| Crystal | Space group | Functional | Result |
|---|---|---|---|
| SrNb2V2O11 | Cm | r²SCAN shifted to the HSE06 gap | 589 nm index of refraction with vibration direction nearly normal to (001) 2.17; refractive index along the b axis at 589 nm 2.19; refractive index n at 6° from [100] (λ = 589 nm) 2.19 |
| C36H28CuN2O2 | P-1 | r²SCAN+rVV10 shifted to the HSE06 gap | refractive index at 589 nm at 60° to the c axis 1.60; refractive index n at 34° from [100] (λ = 589 nm) 2.08; refractive index at 589 nm for light polarized at 28° to b 2.22 |